{"formula": "ordered Hf0.75Zr0.25O2", "sg": "#38", "case": "neutral oxygen-site vacancy (site 1 of 6), 24-atom supercell", "xc": "DFT-r2SCAN", "calculated largest Eg near the Fermi energy [eV]": 3.014, "calculated occupied-unoccupied gap [eV]": 1.507}
{"formula": "HgSnCO", "sg": "R3m", "case": "(11-20) surface, 14.5 Å film", "xc": "DFT-PBE", "electron affinity χ [eV]": 5.1}